Calculated properties

| crystal | case | theory | remark | Ga 2p3/2 BE (vs. E_vac of the adsorbate-free surface, one-point calibration to experiment) [eV] |
|---|---|---|---|---|
| clean GaN(10-10) surface | surface Ga atom (bonded to 3 N, and to O of the adsorbate; level with the adsorbate-free surface's top heavy atom; one of 2 alike) beside reacted HCOOH (split into CHO2 (on Ga) and H (on N)), at a coverage of 1.01/nm² | PBEsol ΔSCF on r2SCAN+rVV10 geometries | its lab check passed, but had no case like this; its calibration, in a metal, may not carry over; other products may be lower | 1121.73 |
| bare (010)-oriented β-Ga2O3 surface | surface Ga atom (bonded to 3 O, and to 2 F of the adsorbate; 0.1 Å above the adsorbate-free surface's top heavy atom) beside reacted MoF6 (split into F4Mo (on Ga and O) and 2 × F (on Ga)), at a coverage of 0.73/nm² | PBEsol ΔSCF on r2SCAN+rVV10 geometries | its lab check passed, but had no case like this; the surface is metastable, as it has a lower form; its calibration, in a metal, may not carry over; other products may be lower | 1123.81 |